First-principles data

ωB97M-V/SMD//B3LYP-D4 with no outer waters run on [B(C2H4NO2)(OH)3]- (solvent: water), tetrahedral, singlet, ligand bound by 1 amine N; ligand, in any protonation state: glycinate finished: IAO partial charge of B = 0.89 e, intrinsic atomic orbital charge on the glycinate ligand = -0.56 e, mean IAO charge of the hydroxo ligands = -0.44 e, intrinsic atomic orbital (IAO) charge of the most positive hydrogen = 0.393 e